| crystal | system | theory | remark | formation energy for an electron chemical potential equal to the electrode Fermi level, using graphite and gas-phase O2 molecules as references [eV] |
|---|---|---|---|---|
| C substituting for O in a stack of amorphous HfO2 sandwiched between TiN(001) electrodes, with 5.2 nm⁻² of excess O | within the amorphous HfO2 layer, d = 8.1 Å from the electrode's outermost plane, interface 1, 4 Hf neighbours, 8.6×10¹³ cm^-2 | HSE | one site in one model; the defect moves or rebonds away from this site; includes another atom's leaving its site; includes a wider rearrangement of the stack; not checked against measurements | 7.63 |